compound; symmetry; system; theory; result
AuAlTeSe; P4mm; at p = 8 GPa; SCAN; electronic DOS in a window of about ±0.2 eV centered on the Fermi energy 0.206 states/eV per atom
intermetallic PdAgZnIn; F4̄3m; -; mBEEF; "electronic DOS in a window of about ±0.2 eV centered on the Fermi energy 0.267 states/eV per atom; Fermi-surface average of v_F 13.06 10⁵ m/s"
SnCdSe₂ (tin cadmium selenide); P4/mmm; fixed SnGeSe₂ cell; DFT-PBEsol; "electronic DOS in a window of about ±0.2 eV centered on the Fermi energy 0.202 states/eV per atom; Fermi-surface average of v_F 7.345 10⁵ m/s"
ScMnFe2C; P4/mmm; -; DFT (LDA); "electronic DOS in a window of about ±0.2 eV centered on the Fermi energy 1.020 states/eV per atom; spin polarisation near the Fermi level -47.23 %; largest local spin magnetic moment μ_spin 1.098 Bohr magnetons"